DFT results

F-covered amorphous SiO2 (4.1 F atoms/nm²), ligand transfer F* + HCOOH → HCOO* + HF, which hands HCOO to a top Si atom (originally bonded to 3 O and 1 F), 1.45 nm² supercell
functional: HSE06-D3(BJ)//r2SCAN+rVV10
remark: r2SCAN+rVV10 missed its lab check on barriers; one patch of a glass that a learned potential made; the surface is metastable, as it has a lower form
activation barrier (from the adsorbed state): 1.09 eV
transition-state energy (relative to the separated reactants): 0.57 eV
reverse barrier (from the adsorbed products): 0.51 eV
overall barrier (largest rise from any state to a later one, desorption included): 1.09 eV